We ran r2SCAN on a LuAuIn(10$\bar{1}$0) slab (P$\bar{6}$2m) (6.7 Å film) and found that its work function is 3.81 eV. We ran LAK on a Ba$_2$TlPCl$_2$(11$\bar{2}$0) slab (P$\bar{6}$m2) (8.9 Å film) and found that its ionization potential is 2.92 eV.